First-principles data

NiO (Fm-3m), (001) surface, 6.1 Å film; DFT-PBE (remark: not the ground state); DOS within ~0.2 eV of EF 0.805 states/eV per atom; spin polarization P close to the Fermi level -34.97 %; maximum site-projected spin moment 1.142 Bohr magnetons